## hcp Ti, platinum–vacancy pair moving on the titanium sublattice, path: the lowest for long-range travel within one plane
DFT-PBEsol results
E$_{m}$: 0.92 eV

## zincblende BN, diffusion of interstitial hafnium, path: the lowest for long-range travel, charge +2
DFT-HSE06 results
remark: not checked against measurements
E$_{m}$: 3.99 eV
pressure derivative of the migration barrier, dE_m/dP: -1.2 Å3
strain derivative of the migration barrier for biaxial strain in the (001) plane (tensile positive), minimum over orientations: -66 meV/%
maximum ∂E$_{m}$/∂ε$_{biax}$ over orientations, (001) plane, tensile strain positive: 112 meV/%
(∂E$_{m}$/∂ε)_min over orientations, uniaxial stress along [110], tension positive: -149 meV/%
upper limit over orientations of the slope of hopping barrier versus tensile strain, uniaxial loading along [110]: 90 meV/%